Calculated properties

[optPBE-vdW] CrCo5Ga4 [P4/mmm] (remark: doubtful: it includes the strain energy of another functional's geometry): ΔEf = -0.2 eV/atom